Crystal & Method & Remark & Result \\
\hline
SiZrON glass (29.3 at.% Si, 9.8 at.% Zr, 26.8 at.% O and 34.1 at.% N) & r²SCAN+rVV10 & a learned potential made the glass & harmonic heat capacity (100 K) 0.180 J/(g K); harmonic heat capacity (150 K) 0.304 J/(g K); harmonic heat capacity (200 K) 0.412 J/(g K); harmonic heat capacity (250 K) 0.503 J/(g K); harmonic heat capacity (300 K) 0.579 J/(g K); harmonic heat capacity (400 K) 0.691 J/(g K) \\
Sb-Te-S glass (32 at.% Te and 19 at.% S, balance Sb) & r²SCAN+rVV10 & a learned potential made the glass & harmonic heat capacity (500 K) 0.231 J/(g K); harmonic heat capacity (600 K) 0.232 J/(g K) \\
amorphous La46Hf36Si18 oxide & r²SCAN+rVV10 & a learned potential made the glass & harmonic heat capacity (100 K) 0.152 J/(g K); harmonic heat capacity (150 K) 0.217 J/(g K); harmonic heat capacity (200 K) 0.265 J/(g K); harmonic heat capacity (250 K) 0.301 J/(g K); harmonic heat capacity (300 K) 0.327 J/(g K); harmonic heat capacity (400 K) 0.362 J/(g K) \\
amorphous As29Te71 & r²SCAN+rVV10 & a learned potential made the glass & harmonic heat capacity (500 K) 0.220 J/(g K); harmonic heat capacity (600 K) 0.220 J/(g K) \\
aluminum magnesium silicon oxide glass (Al$_{0.68}$Mg$_{0.23}$Si$_{0.09}$O$_{1.43}$) & r²SCAN+rVV10 & a learned potential made the glass & harmonic heat capacity (500 K) 1.03 J/(g K); harmonic heat capacity (600 K) 1.08 J/(g K) \\
amorphous Si57Ba33Al10 oxynitride with 16% N & r²SCAN+rVV10 & a learned potential made the glass & harmonic heat capacity (500 K) 0.592 J/(g K); harmonic heat capacity (600 K) 0.622 J/(g K) \\
Se-Ge-As glass (36 at.% Ge and 20 at.% As, balance Se) & r²SCAN+rVV10 & a learned potential made the glass & harmonic heat capacity (100 K) 0.221 J/(g K); harmonic heat capacity (150 K) 0.269 J/(g K); harmonic heat capacity (200 K) 0.292 J/(g K); harmonic heat capacity (250 K) 0.304 J/(g K); harmonic heat capacity (300 K) 0.311 J/(g K); harmonic heat capacity (400 K) 0.318 J/(g K) \\
silicon boron calcium yttrium oxide glass (Si$_{0.41}$B$_{0.29}$Ca$_{0.16}$Y$_{0.14}$O$_{1.625}$) & r²SCAN+rVV10 & a learned potential made the glass & harmonic heat capacity (500 K) 0.875 J/(g K); harmonic heat capacity (600 K) 0.929 J/(g K) \\